Task: estimate the r2SCAN result for cleavage on the (310) plane of Si [Fd-3m] (a cut that shares one atomic plane's atoms between the two sides) (remark: this cut was chosen for its relaxed work, and a flat one may break fewer bonds).
Answer: decohesion stress at 0.15 Å opening without atomic relaxation 12.4 GPa, decohesion stress at 0.3 Å opening without atomic relaxation 21.6 GPa, decohesion stress at 0.45 Å opening without atomic relaxation 27.9 GPa, decohesion stress at 0.6 Å opening without atomic relaxation 31.7 GPa, decohesion stress at 0.76 Å opening without atomic relaxation 33.2 GPa and decohesion stress at 0.8 Å opening without atomic relaxation 33.2 GPa

Q: What does TASK give for a vacant O site near the interface of SiO2 on both polar faces of Al0.25Ga0.75N (d = 1.0 Å into a-SiO2 from the metal-polar (0001) Al0.25Ga0.75N interface (#1)) (remark: one site in one model; a metastable level in HSE06; includes a wider rearrangement of the stack; the same calculation in HSE06 missed its lab check)?
A: The trap energy ET − EV for the +2/+1 transition, with respect to the Al0.25Ga0.75N valence band is 2.21 eV.

Q: What does HSE06 give for C_O–Sn_Hf in m-hafnia (O site with 4 Hf ligands, mean bond length 2.20 Å, net spin moment 1 μB when the charge is -1 and 0 μB when it is -2) (remark: one charge is never the lowest (negative U); such barriers missed their lab check, and real ones can be far lower)?
A: The classical electron capture barrier at charge -1 from the configuration coordinate diagram is 0.77 eV and the non-radiative electron-capture barrier by Marcus theory, starting from charge state -1 is 0.76 eV.

Q: What does r2SCAN give for an O atom (bonded to 3 In and 1 Zn at 1.93 to 2.55 Å) in amorphous In-Ga-Zn oxide (In:Ga:Zn = 3:2:1) (defect-free, quenched sample 6) (remark: such values missed their lab check; a learned potential made the glass)?
A: The C_Q (e²qQ/h) of ¹⁷O is 3.32 MHz and the asymmetry parameter of the nuclear quadrupole interaction is 0.54.